DFT results

PBE+D3 run on antifluorite Li2O, Li-site Zn, 1-in-16 replacement (remark: doubtful: it includes the strain energy of another functional's geometry) finished: substitution energy = 3.84 eV
DFT-PBEsol run on MgY2 (space group R32), Y-site La (next to 4 Mg and 8 Y), 1-in-16 replacement finished: substitution energy = 0.01 eV
DFT (LDA) run on MoP (space group P3m1), P-site Sb, 1-in-18 replacement finished: substitution energy = 3.01 eV
DFT-PBE run on SrAl2Si2 (space group P-3m1), Cd substituting for Al, 1 in 12 finished: substitution energy = 0.65 eV
AM05 run on Cs2SiSe4 (space group P-1), Si-site Ga, 1-in-4 replacement (remark: doubtful: it includes the strain energy of another functional's geometry) finished: substitution energy = 0.96 eV
PET-OMat-S (machine-learned potential) run on BaPt2S3 (space group P41212), Ba-site Y, 1-in-4 replacement finished: substitution energy = 1.06 eV
PET-OMat-S (machine-learned potential) run on Mg2Mn2N (space group Cmmm), Mn-site Cu (12-fold site), 1-in-12 replacement finished: substitution energy = -1.12 eV
PET-OMat-S (machine-learned potential) run on Ti2HfCN2 (space group Imm2), Ti-site Fe (site 2 of 2), 1-in-10 replacement finished: substitution energy = 3.63 eV
SevenNet-l3i5 (machine-learned potential) run on Cs2AgBiCl6 double perovskite (space group Fm-3m), Si substituting for Bi, 1 in 4 finished: substitution energy = 0.51 eV
revPBE run on hcp Li (space group P63/mmc), Ga substituting for Li, 1 in 36 (remark: doubtful: it includes the strain energy of another functional's geometry) finished: substitution energy = -0.81 eV
PET-OMat-S (machine-learned potential) run on Pt5S2Se8 (space group P1), Pt-site Bi (site 1 of 5), 1-in-10 replacement (remark: doubtful: it includes the strain energy of another functional's geometry) finished: substitution energy = 1.25 eV
PBE+D2 run on KNbO3 (space group P4mm), O-site Cl (6-fold site), 1-in-24 replacement (remark: doubtful: it includes the strain energy of another functional's geometry) finished: substitution energy = 3.33 eV
DFT-PBEsol run on Mg2Ag (space group I4/mmm), Mg-site Sn, 1-in-18 replacement (remark: doubtful) finished: substitution energy = 0.20 eV
optB88-vdW run on TaNbCr4 (space group F-43m), Ta-site Mn, 1-in-4 replacement finished: substitution energy = 0.87 eV
PET-OMat-S (machine-learned potential) run on TiO2 (space group P6222), Ti-site Er, 1-in-9 replacement finished: substitution energy = 1.24 eV
DFT-PBEsol run on Li2TaSbO6 (space group R3), Mo substituting for Ta, 1 in 4 finished: substitution energy = 3.90 eV
DFT-r2SCAN run on GaAlN2 (space group P1), N-site As (site 3 of 6), 1-in-12 replacement finished: substitution energy = 4.87 eV
r2SCAN+rVV10 run on Zn3Al2S6 (space group R3), Zn-site In, 1-in-9 replacement (remark: doubtful: it includes the strain energy of another functional's geometry) finished: substitution energy = 1.94 eV
DFT-PBE run on Ca2NiH4 (space group Cmmm), Ca-site Cd, 1-in-8 replacement (remark: doubtful: it includes the strain energy of another functional's geometry) finished: substitution energy = 1.27 eV
DFT-PBE run on TaMoS4 (space group P-6m2), Mo-site W, 1-in-4 doping, with +1% equibiaxial strain parallel to (0001) (remark: doubtful: it includes the strain energy of another functional's geometry) finished: substitution energy = 0.11 eV
DFT-PBE run on Ta2NbC2 (space group R-3m), Ta-site vanadium, 1-in-14 replacement finished: substitution energy = 0.40 eV
PBE+D3(BJ) run on Mo2SSe2Te (space group P3m1), P substituting for Te (site 2 of 2), 1 in 6 finished: substitution energy = 0.14 eV
PET-OMat-S (machine-learned potential) run on TaMoSe4 (space group P-6m2), Se-site I (next to 3 Mo), 1-in-16 replacement (remark: doubtful: it includes the strain energy of another functional's geometry) finished: substitution energy = 1.21 eV
DFT-PBEsol run on zinc-blende ScN (space group F-43m), Cd substituting for Sc, 1 in 16 finished: substitution energy = 5.64 eV